Computed values

amorphous Si$_3$N$_4$ with 4.3×10¹⁴ cm⁻² NH$_2$ and 4.3×10¹⁴ cm⁻² NH, reaction C2H2N3* + H* → triazole at a full inhibitor layer of 1,2,4-triazole (bound by triazole + NH2* → C2H2N3* + NH3; 3.4 per nm²), simulation cell cross-section 1.16 nm² / ωB97M-V//r²SCAN+rVV10 (remark: r2SCAN+rVV10 missed its lab check on layers' densities and losses; its edge-sharing tetrahedra may be unusually reactive; one patch of a glass that a learned potential made; the slab has a lower form) / reaction energy to the adsorbed products 1.73 eV / reaction energy after desorption of the gaseous product 3.84 eV / by-product desorption energy 2.11 eV
the reaction MoH2(EtCp)* → MoH(EtCp)* + H* on Mo(110) / RPBE//rev-vdW-DF2 (remark: this method puts whole depositions too far uphill) / energy change of the surface reaction, each species adsorbed on its own 0.63 eV
elementary step cyclo[CH$_2$CH$_2$CHCHCH]* → CpH* + H* over Ir(211) / RPBE//rev-vdW-DF2 (remark: not checked against measurements) / energy change of the surface reaction, each species adsorbed on its own -0.69 eV
Ru(0001) (clean surface), reaction Si(nPr)Cl3 → SiC3H7* + Cl* + Cl* + Cl* (Si(nPr)Cl3 = trichloro(propyl)silane), simulation cell cross-section 1.01 nm² / RPBE//r²SCAN+rVV10 (remark: not checked against measurements) / reaction energy before product desorption, relative to the separated reactants, with the surface annealed -2.16 eV